DFT results

* rhombohedral Ba2 Ni1 Zn1(11-20) surface (R3m), 8.7 Å thin film: r2SCAN density of states within about 0.2 eV of the Fermi level 0.728 states/eV per atom
* L12-ordered CoPt<sub>3</sub>: WC density of states within about 0.4 eV of the Fermi level 1.354 states/eV per atom, spin polarisation near the Fermi level -43.62 %, largest spin moment on one atom 1.931 μB [observed: ordered moment = 1.64 μB (L1_2 ordered, for Co, bulk, chemically ordered, polarized neutron scattering)]